Calculated properties

crystal; space group; case; theory; remark; highest optical phonon frequency at Γ [cm⁻¹]
antiperovskite Co3MgC; Pm-3m; -; MACE-MPA-0 (machine-learned potential); without LO-TO splitting; 472
Li2TlGaSe4; I-4; -; DFT-PBEsol; without LO-TO splitting; 367
CdHg5S2Se4; P1; +0.5% biaxial strain in the (001) plane; DFT-PBEsol; without LO-TO splitting; 262
γ-molybdenum monocarbide; -; (0001) in-plane biaxial strain of +2%, no out-of-plane cell relaxation; DFT-PBEsol; without LO-TO splitting; 577
NbMnRuIr; F-43m; -; DFT-PBEsol; without LO-TO splitting; 229
HfTiSnO6; P312; at 3 GPa; DFT-PBEsol; without LO-TO splitting; 725
CuZn2Al; Pmmn, No. 59; -; DFT-PBEsol; without LO-TO splitting; 275
ordered Ba0.5Ca0.5ZnGe; P-3m1, No. 164; -; DFT-HSE06; without LO-TO splitting; 213